Calculated properties

crystal; symmetry; method; calculated electronic band gap [eV]
KNaTiO3; C2/c, no. 15; HSE06; 5.5